Calculated properties

r2SCAN with HSE06 band edges run on BaSrCu2Se2F2 in P4mm, La on Sr's site, in the growth that favours it most (remark: further charges may be stable) finished: formation energy with Fermi level at valence band top (charge +1) = -0.28 eV
r2SCAN+rVV10 with HSE06 band edges run on triclinic Au(SeO₃)Cl in #2, vacancy on the Au sublattice, site 1a at 0 0 0, in equilibrium with the phases into which the crystal would decompose (remark: further charges may be stable) finished: formation energy with Fermi level at valence band top (charge +1) = 2.42 eV, formation energy with Fermi level at valence band top (charge 0) = 3.93 eV, formation energy with Fermi level at valence band top (charge -1) = 5.22 eV, formation energy with Fermi level at valence band top (charge -2) = 7.82 eV, formation energy with Fermi level at valence band top (charge -3) = 10.27 eV
r2SCAN with HSE06 band edges run on tetragonal CuMg₂GaSe₄ in #121, H at an interstitial site, in the growth that favours it most (remark: further charges may be stable) finished: formation energy with Fermi level at valence band top (charge +1) = 0.61 eV, formation energy with Fermi level at valence band top (charge 0) = 2.04 eV, formation energy with Fermi level at valence band top (charge -1) = 3.29 eV
r2SCAN with HSE06 band edges run on orthorhombic CdZnO₂ in #33, N at the O position, site 4a at 0.1 0.14 0.41, in the growth that favours it most finished: formation energy with Fermi level at valence band top (charge +1) = 3.13 eV, formation energy with Fermi level at valence band top (charge 0) = 3.09 eV, formation energy with Fermi level at valence band top (charge -1) = 4.49 eV